The (110) surface of FeNi2 [I4/mmm, no. 139] (3.6 Å film) was studied in PBE, where its surface energy per unit area equals 2.22 J/m2.